Computed values

- Co2Pt2N [I4/mmm], (105) surface: DFT-r2SCAN surface energy 1.6 J/m2
- LiReO4 [I41cd]: DFT-r2SCAN formation energy -2.0 eV/atom; vs experiment: LiReO4 (phase not stated): formation enthalpy -253.4 kcal/mol, or -1.831 eV/atom (298 K)
- CuMg5O6 [C2/m], (10-1) surface: DFT-r2SCAN surface energy 0.9 J/m2
- BFePt [Cmcm]: DFT-r2SCAN bulk modulus 218 GPa
- Ba2O3 [P4/nmm]: DFT-r2SCAN density 5.74 g/cm³, energy above competing phases 20 meV/atom, cohesive energy 4.86 eV/atom
- C15 CaPt2 [Fd-3m]: DFT-r2SCAN surface energy of the lowest termination of the easiest face 1.22 J/m², work function of the lowest termination of the easiest face 2.03 eV, share of Pt in the easiest face as seen from above 68 %
- Ce4O11Tl2 [P21/c]: DFT-HSE06 calculated least direct gap 3.08 eV
- wurtz-stannite CdLi2S4Sn, silver dopant on a cadmium site: r²SCAN, against HSE06's band edges defect's deepest level, from the nearer band edge 1.33 eV, dopant acceptor level above the valence-band top 1.33 eV
- Al6CaLa3O18Th2(10-10) surface [P321]: r²SCAN+U work function 3.5 eV
- N10Zr9 [R3m]: DFT-r2SCAN calculated band gap 0.0 eV
- ZrTaN [P4/nmm]: DFT-r2SCAN density 11.15 g/cm³, energy above competing phases 13 meV/atom, cohesive energy 7.41 eV/atom, states at Fermi level 0.58 per eV per atom
- Zr8ZnAl5 [Cmmm], (130) surface: DFT-r2SCAN surface energy 1.9 J/m2
- VNiSb [F-43m]: DFT-r2SCAN net magnetic moment 0.7 μB/atom
- ordered Cs1.5Li0.5Ge2O5(211) surface [P-421m]: DFT-r2SCAN (remark: perhaps lowered by a distortion) surface energy 0.6 J/m2
- La2NaPd3 [Cmcm]: DFT-r2SCAN net magnetic moment 0.0 μB/atom
- CGe2RhTa3 [Fd-3m]: DFT-PBEsol bulk modulus 238 GPa